Calculated properties

NbCoCuAl (F-43m) was studied in DFT-HSE06, where its calculated band gap equals 0.49 eV.
Within DFT-HSE06, K₂NaH₂F (Cm) is found to have a calculated smallest direct gap of 4.631 eV.
AlSb (P63/mmc) was studied in DFT-r2SCAN, where its density of states within about 0.2 eV of the Fermi level equals 0.322 states/eV per atom and its mean Fermi velocity equals 8.229 10⁵ m/s.
TiPdAs (P-62m) was studied in DFT (LDA), where its density of states within about 0.2 eV of the Fermi level equals 0.991 states/eV per atom, its spin polarisation near the Fermi level equals 3.86 % and its largest spin moment on one atom equals 0.127 μB.